Calculated properties

a film of P63mc AlN(10-10) on Imma SiB3(110) was studied in r2SCAN+rVV10, where its separation work equals 2.28 J/m^2, its shortest interfacial contact distance equals 1.52 Å and its potential step due to the interface dipole equals -0.848 eV.

Within HSE06 + spin-orbit coupling, an AlN/In0.125Al0.875N heterostructure, pseudomorphic on GaN(0001) is found to have a conduction-band offset (second layer minus the first layer) of -0.749 eV, a calculated band gap of the first layer of 5.08 eV and a calculated band gap of the second layer of 4.34 eV.